Calculations on the reaction [C6H5O]* + Hf(NMe2)4 → NMe2* + [C6H5O]Hf(NMe2)3* (Hf(NMe2)4 = tetrakis(dimethylamido)hafnium) at a full inhibitor layer of phenol (bound by phenol → C6H5O* + ½ H2; 2.7 per nm²) on clean (110) surface of tungsten (1.48 nm² periodic slab, gas held at 10 Pa) with transition-state theory on optB88-vdW//r²SCAN+rVV10 (remark: not checked against measurements; an unconfirmed saddle; with estimated vibrations) yield a log10 of the first-order rate constant for reaction of the adsorbed species, in s⁻¹, at 250 °C of -3.8.